trigonal Ba3Zr2SnO9 [P-3m1, #164] by DFT-PBEsol → directionally averaged long-wavelength refractive index 2.184, Δn (n_e − n_o) -0.003
trigonal RbScGeCl6 [P312, #149] by DFT-PBEsol → static ε_r 10.8
monoclinic Al4N3P [Pm, #6] by HISS → calculated direct gap E_g,dir 2.091 eV, reciprocal of the direction-averaged inverse hole effective mass 0.381 m_e, Hill shear modulus 98.07 GPa, isotropic Young's modulus in the Voigt–Reuss–Hill (VRH) scheme 246.8 GPa, Poisson's ratio ν_H in the Hill approximation 0.258, Vickers hardness (empirical model) 14.81 GPa
trigonal CdHg3Zn2Te6 [P3m1, #156] by PET-MAD-S 1.6 (machine-learned potential) → Hill shear modulus 15.08 GPa, isotropic Young's modulus in the Voigt–Reuss–Hill (VRH) scheme 40.32 GPa, elastic modulus C11 60.22 GPa, elastic modulus C12 32.78 GPa, elastic modulus C13 27.22 GPa, elastic modulus C33 76.82 GPa
CuBS2 [I-42d], +3% uniaxial strain along [001] by DFT-PBEsol → strain energy 4.486 meV/atom, uniaxial normal stress (compression negative) 3.629 GPa
rhombohedral ordered Ba0.5Sr0.5Te [R-3m, #166] by DFT-PBEsol → calculated electronic band gap 1.46 eV
monoclinic Rh3Ni2 [C2/m, #12] by PET-OMat-S (machine-learned potential) → lowest q = 0 optical phonon frequency ν_opt (minus sign if imaginary) 157.0 1/cm
cubic PbSiO3 [Pm-3m, #221], -4.5% (001) biaxial strain, out-of-plane dimension fixed by LC-ωPBE → calculated direct gap E_g,dir 8.381 eV
monoclinic Bi2Ge2O7 [C2/m, #12], under 12 GPa pressure by DFT-HSE06 → calculated electronic band gap 3.42 eV
monoclinic ordered NbGe0.75Sn0.25 [Pm, #6] by DFT-r2SCAN → heat of formation 0.03 eV/atom
cubic Mg6In2N [Fm-3m, #225] by SG4 → heat of formation -0.26 eV/atom
rhombohedral Zn3InGaO6 [R3m, #160] by MACE-MPA-0 (machine-learned potential) → volume 12.3 Å^3/atom